Simulation summary

| compound | system | method | remark | adsorption energy prior to reaction (negative values indicate binding) [eV] | reaction energy with reactants and products at infinite separation [eV] | energy of the separated products relative to the separated reactants for the best site identified [eV] | energy of reaction with all products still adsorbed, relative to the isolated reactants [eV] | ΔE for desorption of the volatile product [eV] |
|---|---|---|---|---|---|---|---|---|
| low-cristobalite SiO$_{2}$(101) carrying 4.9 single (Q³) SiOH groups per 100 Å² | reaction O-ZnMe* + NH3 → O-Zn(NH2)* + CH4 (co-reactant's ligand exchange; following O-H* + ZnMe2 → O-ZnMe* + CH4; the grafted Zn is bonded to one O of the surface), lateral cell size 1.63 nm² | RPBE//r²SCAN+rVV10 | not checked against measurements | -0.40 | -0.19 | -0.33 | 0.05 | -0.24 |